According to r²SCAN+rVV10, the 57Fe Mössbauer spectrum of C8H12FeK2N12 [R-3] has a Fe IS vs. α-Fe of -0.16 mm/s, a quadrupole splitting ΔEQ of Fe of -0.04 mm/s, an iron electric field gradient (Vzz) of -0.23 ×10²¹ V/m² and an asymmetry parameter of the electric field gradient at Fe of 0.00.
According to r²SCAN+rVV10, the 57Fe Mössbauer spectrum of C24H16Cu2FeI4N8 [P-1] has a Fe IS vs. α-Fe of 0.32 mm/s, a quadrupole splitting ΔEQ of Fe of 0.58 mm/s, an iron electric field gradient (Vzz) of 3.35 ×10²¹ V/m² and an asymmetry parameter of the electric field gradient at Fe of 0.45.
According to r2SCAN, the 57Fe Mössbauer spectrum of CrFeB [Pnma] has a Fe IS vs. α-Fe of -0.14 mm/s, a quadrupole splitting ΔEQ of Fe of 0.27 mm/s, an iron electric field gradient (Vzz) of 1.58 ×10²¹ V/m², an asymmetry parameter of the electric field gradient at Fe of 0.50 and a spin moment projected onto the Fe atomic sphere of 1.98 μ_B.
At the r²SCAN+rVV10 level, the 57Fe Mössbauer spectrum of CsLaFeZr6Cl18 [P-31c] shows a Fe IS vs. α-Fe of -1.09 mm/s, a quadrupole splitting ΔEQ of Fe of -0.01 mm/s, an iron electric field gradient (Vzz) of -0.082 ×10²¹ V/m² and an asymmetry parameter of the electric field gradient at Fe of 0.00.